rVV10 run on VS2 (vanadium(IV) sulfide) (R3m), -2.4% axial strain in the [1-100] direction finished: minimum optical phonon frequency ω_min at the Γ point (imaginary modes negative) = 197.9 1/cm